1. a-Ga-Zn-O (cation ratio Ga:Zn = 1:1), O atom (bonded to 2 Ga and 1 Zn; 3.09 Å from the defect) at interstitial H (charge +1; as a hydroxyl; nearest metals Ga at 2.3 Å, Ga at 2.3 Å, Zn at 2.4 Å, Ga at 2.7 Å and Zn at 3.0 Å): LAK on r2SCAN geometries (remark: such values missed their lab check; a learned potential made the glass; includes a lasting rearrangement of the glass) ¹⁷O C_Q 5.05 MHz